| Compound | System | Method | Remark | Bulk energy difference ΔE, parent phase minus monoclinic (P21/c) phase [meV per cation] |
|---|---|---|---|---|
| freestanding (111)-oriented film of cubic HfO<sub>2</sub> (P-43m, 8 cation layers thick) | clean surface, symmetry-constrained | LDA on r2SCAN+rVV10 geometries | not checked against measurements | 127.7 |
| substrate-free ZrO<sub>2</sub> film with a thickness of 5 cation layers, cut parallel to the (111) plane of the polar Pca21 crystal | top and bottom surfaces each with 3 adsorbed H<sub>2</sub>O per 46 Å² cell, polar direction c | LDA on r2SCAN+rVV10 geometries | not checked against measurements | 40.1 |